Simulation summary

TaSi2 (P6222), H trapped at a vacancy of Si; PBEsol on rescaled r2SCAN geometries (remark: not checked against measurements); log10 of the vacancies per host atom needed to trap half of the H (100 °C) -14.1; log10 of the vacancies per host atom needed to trap half of the H (400 °C) -8.1; log10 of the vacancies per host atom needed to trap half of the H (800 °C) -5.4